Computed values

| compound | space group | system | functional | remark | result |
|---|---|---|---|---|---|
| amorphous SiO2 with 4.1 OH per nm² | - | MoOCl4 adsorbed on a full inhibitor layer of ethanol (bound by EtOH + OH* → C2H5O* + H2O; 3.4 per nm²), 1.45 nm² cell | transition-state theory on r²SCAN+rVV10 | not checked against measurements; one patch of a glass that a learned potential made; the slab has a lower form; with estimated vibrations | Arrhenius desorption activation energy of the intact molecule at 400 °C 0.50 eV; log10(ν_des / s⁻¹) for desorption of the intact molecule at 400 °C 16.6; log10 of the molecular desorption rate constant in s⁻¹ at 250 °C 11.7; log10 of the molecular desorption rate constant in s⁻¹ at 400 °C 12.8 |
| gas-phase reaction Hf(NHiPr)(NMe2)3 → Hf(NH2)(NMe2)3 + propene | - | - | PBE0-D3(BJ) | not checked against measurements | reaction enthalpy at 298 K 79.3 kJ/mol; molar reaction entropy Δ_rS_m at 298 K and 1 bar 199 J/(mol K) |
| low-density amorphous InGaZnO4 (5.24 g/cm³) | - | O atom (neighbours Zn at 1.85 Å (which has 4 O), Zn at 1.96 Å (4 O), In at 2.04 Å (5 O)), sample 4, generated by quenching, no defect introduced, smeared by 1 eV, energy axis anchored to the peak position measured for ZnO | r²SCAN with a full core hole | such values missed their lab check; a learned potential made the glass | onset energy of the oxygen K-edge NEXAFS spectrum at the 0.25 Mb level 531.39 eV; E_centroid (O K-edge XAS, 528–548 eV) 538.87 eV; E_peak (O K-edge XAS, peak 1 of 3) 534.5 eV; E_peak (O K-edge XAS, 2nd of 3 peaks) 538.5 eV; O K-edge XANES peak position (peak 3 of 3) 544.2 eV |
| amorphous In-Zn-O with In:Zn = 1:3 | - | O atom (bonded to 3 In and 1 Zn; 3.04 Å from the defect) at an O vacancy holding one H (charge +1; as H on metal; the missing O was bonded to 1 In and 3 Zn; nearest metals Zn at 1.9 Å, Zn at 2.0 Å, In at 2.3 Å, Zn at 2.4 Å and Zn at 3.1 Å) | r2SCAN meta-GGA | not checked against measurements; a learned potential made the glass; without the cell's charged background, about 0.2 eV higher per unit of positive charge; with the core hole its sign may differ | initial-state O 1s core-level binding energy shift relative to the O average in the defect-free film 0.12 eV; initial-state O 1s core-level binding energy shift relative to the same atom in the defect-free structure 0.07 eV |
| fluorinated β-Ga2O3(010) with 11.6 F/nm² | - | ligand transfer F* + HCl → Cl* + HF, which hands Cl to a top Ga atom (originally bonded to 3 F and 2 O), periodic surface cell, 1.37 nm² in area | r²SCAN+rVV10 | the saddle covers only a later part of the step; the saddle may be that of another motion; the surface is metastable, as it has a lower form | ZPE correction to Ea, referenced to the start of the path 0.02 eV; ΔZPE‡ (separated reactants → TS) 0.12 eV |
| a single Mo adatom at a close-packed step, with Mg in every second site of its edge, of Mo(110) | - | - | transition-state theory on RPBE with r²SCAN+rVV10's prefactor | the same calculation in r2SCAN+rVV10 missed its lab check on barriers; the adatom is metastable, as it's lower once it enters or rearranges the surface; the added element's arrangement is assumed; the prefactor is assumed, and may be tenfold off | step-edge exchange rate per path for adatom descent at 25 °C 880 s⁻¹; step-edge exchange rate per path for adatom descent at 100 °C 66000 s⁻¹; step-edge exchange rate per path for adatom descent at 250 °C 9e+06 s⁻¹; step-edge exchange rate per path for adatom descent at 400 °C 1.4e+08 s⁻¹ |
| AlN | P63mc | cleavage through a sheet of interstitial Li in the (10-10) plane, wurtzite structure, 1.62 Li per nm² or 1 per 4 primitive cells of the plane, neutral cell, cut between atomic planes 1.79 Å apart, with Al and N outermost on both sides | r2SCAN meta-GGA | not checked against measurements; may depend on the slab's thickness | relaxed ΔW_sep per Li atom (bulk-to-surface E_seg, negative if embrittling) -4.82 eV; relative change in relaxed cleavage energy compared with the pristine crystal -25.8 %; ideal work of separation to form two relaxed surfaces 3.59 J/m^2 |
| gas-phase reaction Ga(nBu)Cl2 → GaCl2 + nBu | - | - | ωB97M(2)//PBE0-D3(BJ) | not checked against measurements | bond dissociation enthalpy (BDE) at 298 K 310.7 kJ/mol |